DFT results

Q: What does r²SCAN+rVV10 give for intermetallic Sr2CaBi2 (P-3m1, trigonal)?
A: The m_e* (DOS) is 0.13 m_e, the effective density of states at the conduction band edge at room temperature is 1.1e+18 per cm³, the energy separation between the two lowest conduction bands is 0.79 eV, the m_h is 0.29 m_e, the hole DOS mass m_dh is 0.77 m_e and the effective density of states in the valence band at room temperature is 1.7e+19 per cm³.